Calculations on an O atom (bonded to 2 Ga and 1 Zn; 3.25 Å from the defect) at an O vacancy (charge 0; the missing O was bonded to 1 In and 2 Ga; nearest metals In at 1.6 Å, Ga at 1.6 Å, Ga at 2.5 Å, Ga at 3.3 Å and Ga at 3.6 Å) in underdense amorphous InGaZnO4 of density 4.75 g/cm³ with r2SCAN (remark: such values missed their lab check; a learned potential made the glass; includes a lasting rearrangement of the glass) yield a quadrupole coupling C_Q of ¹⁷O of 4.80 MHz and a field-gradient asymmetry η of 0.56.